| Crystal | Symmetry | System | Theory | Remark | Result |
|---|---|---|---|---|---|
| O<sub>2</sub>* dissociation to 2 O* on CH<sub>2</sub>CHCH<sub>2</sub>/Rh(211) at a coverage of 2.8 CH<sub>2</sub>CHCH<sub>2</sub>/nm² | - | 1.07 nm² cell | harmonic transition-state theory on r2SCAN+rVV10//rev-vdW-DF2 | the same calculation in rev-vdW-DF2 missed its lab check on clean surfaces' barriers; the slab's lower magnetic state isn't used | log10 of the forward rate constant in s⁻¹ (200 °C) 9.6; log10 of the forward rate constant in s⁻¹ (300 °C) 10.2; log10 of the forward rate constant in s⁻¹ (400 °C) 10.7 |
| hydroxylated m-HfO<sub>2</sub>(001) slab with 7.6 bridge-bonded OH per nm² of surface | - | C atom (in CHO2; bonded to H and 2 O) of reacted HCOOH (split into CHO2 (on Hf) and H (on O)), coverage 0.95 per nm² | r2SCAN ΔSCF on r2SCAN+rVV10 geometries | not checked against measurements; other products may be lower; less sure, as electrons probably drifted into a level that the hole pulls down | core-level C 1s binding-energy shift (relative to C bonded to H and 2 O in gaseous HCOOH) -2.06 eV; final-state (screening) part of the C 1s shift (relative to C bonded to H and 2 O in gaseous HCOOH) -1.88 eV |
| Al vacancy near the pseudomorphic Al<sub>0.25</sub>Ga<sub>0.75</sub>N/GaN(0001) interface | - | 6.1 Å into the Al0.25Ga0.75N from interface 2, the N face, (000-1), of GaN against Al0.25Ga0.75N, at a site bonded to 4 N, Fermi level at the VBM of GaN, against fcc Al | HISS | one site in one model; a broken-symmetry spin state; a hybrid's energy for a metal is a doubtful reference; not checked against measurements | formation energy (charge +1) 8.73 eV |
| Re | #194 | freestanding 1.19 nm thick membrane with (10-10) surface orientation, made, 10 atomic layers, both faces Re-terminated and cut 0.80 Å above the next layer, 300 K, current along [0001] | r²SCAN | not checked against measurements | ballistic conductance per width (Fermi level shifted by -0.2 eV) 17.2 G₀/nm; ballistic conductance per width (Fermi level shifted by -0.1 eV) 17.6 G₀/nm; ballistic conductance per width (Fermi level shifted by +0.1 eV) 15.6 G₀/nm; ballistic conductance per width (Fermi level shifted by +0.2 eV) 15.4 G₀/nm |
| MgO | Fm-3m | Sc on Mg's site next to a vacancy of Mg, charge 0, spin 1/2, about Cs symmetry, nucleus: O with 5 Mg at 2.14 to 2.22 Å, with the most spin | r2SCAN on HSE06 geometries | HSE06, which gave the structure, may spread the hole too far; in a test radical the isotropic part was over 25% off the all-electron value | isotropic ¹⁷O hyperfine coupling a -75.6 MHz; axial ¹⁷O hyperfine coupling b (A∥ = a + 2b) -89.7 MHz |
| In(CH<sub>3</sub>)<sub>3</sub> + CH<sub>3</sub>CH<sub>2</sub>OH → In(CH<sub>3</sub>CH<sub>2</sub>O)(CH<sub>3</sub>)<sub>2</sub> + CH<sub>4</sub> TS (protolysis, gas phase) | - | singlet path | ωB97X-D3(BJ) | - | In-C distance (breaking bond) 2.42 Å; In-C Mayer bond order (breaking bond) 0.53; H-O distance (breaking bond) 1.22 Å; H-O Mayer bond order (breaking bond) 0.45; In-O distance (forming bond) 2.21 Å; In-O Mayer bond order (forming bond) 0.41 |
| clean Al(110) surface after addition of 6.7 O/nm² | - | recoil ejection of O from the surface, kick along the outward normal to the O atom, which has 2 O-Al bonds to the surface and is outermost, 0.90 nm² cell at 0 K | r²SCAN | this method missed its lab check on differences between elements' cohesive energies | frozen-atom removal energy (to take neutral O far away with every atom frozen) 8.64 eV |
| amorphous In-Zn-O with In:Zn = 2:1 | - | O atom (of a hydroxyl; neighbours In at 2.21 Å (which has 5 O), In at 2.25 Å (6 O), In at 2.45 Å (6 O); H at 0.975 Å; 0.98 Å from the defect) at interstitial H (charge +1; as a hydroxyl; nearest metals In at 2.6 Å, In at 2.6 Å, In at 2.6 Å, In at 2.7 Å and Zn at 2.8 Å), 1 eV broadening, energy scale calibrated to ZnO's measured peak | LAK with a full core hole on r2SCAN geometries | such values missed their lab check; a learned potential made the glass; includes a lasting rearrangement of the glass | onset of the O K-edge absorption (where the cross-section reaches 0.25 Mb) 533.11 eV; centroid of the O K-edge absorption (over 528 to 548 eV) 539.19 eV; peak energy of the O K-edge absorption (1st of 3 peaks) 535.6 eV; peak energy of the O K-edge absorption (2nd of 3 peaks) 538.3 eV; peak energy of the O K-edge absorption (3rd of 3 peaks) 546.2 eV |
| gaseous MoCl3(PMe3) | - | name: trichloro(trimethylphosphine)molybdenum | G0W0@ωB97X-D3(BJ)//ωB97X-D3(BJ) | not checked against measurements; a ground state's spin is unsure | binding energy of occupied level 19 (counted from the highest, with levels of like energy grouped) 16.3 eV; binding energy of occupied level 20 (counted from the highest, with levels of like energy grouped) 18.9 eV; binding energy of occupied level 21 (counted from the highest, with levels of like energy grouped) 23.5 eV; binding energy of occupied level 22 (counted from the highest, with levels of like energy grouped) 23.6 eV; binding energy of occupied level 23 (counted from the highest, with levels of like energy grouped) 24.0 eV; binding energy of occupied level 24 (counted from the highest, with levels of like energy grouped) 25.5 eV |
| polar orthorhombic (Pca21) Hf0.25Zr0.75O2 with Ti on 6.25% of the cation sites | - | stress-free, one quasi-random Zr23Hf7Ti2O64 cell, uniform polarization reversal with oxygen crossing the cation planes, through Pbcm | r²SCAN | the same calculation in r2SCAN+rVV10 missed its lab check; real films switch at far lower fields | intrinsic coercive field from the path's steepest slope (forward) 14.2 MV/cm; intrinsic coercive field from the path's steepest slope (backward) 14.2 MV/cm |
| a shorted capacitor of tetragonal (P4mm) KNbO3 (001) between VN(001) electrodes | - | 16 cation planes thick, ending in NbO2 below and KO above, rock-salt VN strained to fit the film, started as one domain, polarized away from the top interface, planes counted from the interface that the polarization points away from | r2SCAN+rVV10 | not checked against measurements | mean cation Bader charge in cation plane 7 0.83 e; mean cation Bader charge in cation plane 8 2.84 e; mean cation Bader charge in cation plane 9 0.83 e; mean cation Bader charge in cation plane 10 2.84 e; mean cation Bader charge in cation plane 11 0.83 e; mean cation Bader charge in cation plane 12 2.84 e |
| galena (PbS) | #225 | W incorporated on the Pb sublattice (W<sub>Pb</sub>) | HSE06 | a charge may not be stable; a further charge may be stable; this method missed its lab check | highest stable charge 4 e |
| HfZrO4 | Pc | Si on Hf's site next to Ta on Hf's site, polar orthorhombic phase, Hf and Zr in alternate (001) planes, charge 0, spin 1/2, about C1 symmetry, nucleus: Si with 4 O at 1.64 to 1.69 Å, part of the defect, 4.16 Å from the atom with the most spin | PBEsol on HSE06 geometries | this charge is never the stable one; the isotropic part lacks core polarization | isotropic ²⁹Si hyperfine coupling a -0.02 MHz; axial ²⁹Si hyperfine coupling b (A∥ = a + 2b) -0.15 MHz |
| amorphous Ga-Zn-O with Ga:Zn = 2:1 | - | O atom (bonded to 4 Zn; to 3 Zn without the defect; 3.58 Å from the defect) at interstitial H (charge +1; as a hydroxyl; nearest metals Ga at 2.4 Å, Zn at 2.5 Å, Zn at 2.6 Å, Ga at 2.7 Å and Ga at 3.0 Å) | LAK on r2SCAN geometries | such values missed their lab check; a learned potential made the glass; includes a lasting rearrangement of the glass | quadrupole coupling C_Q of ¹⁷O 2.26 MHz |
| reaction HI* → H* + I* on Ir(111) precovered with 1.9 hfac per nm² | - | 1.61 nm² cell, hfac: hexafluoroacetylacetonate | harmonic transition-state theory on rev-vdW-DF2 | this method missed its lab check on clean surfaces' barriers; the saddle is mainly another motion than the bond's breaking | log10 of the forward rate constant in s⁻¹ (200 °C) 12.2; log10 of the forward rate constant in s⁻¹ (300 °C) 12.3; log10 of the forward rate constant in s⁻¹ (400 °C) 12.3; log10 of the backward rate constant in s⁻¹ (300 °C, per site at unit coverages) -0.6 |
| one H atom on free-standing graphene with a six-atom hole (one ring) whose 6 rim atoms each carry one H | - | at the transition state for passing through | r2SCAN+rVV10 | changing places with one of the sheet's atoms may be far easier; changing places with one of the sheet's atoms is probably far easier | net spin moment 1 μB |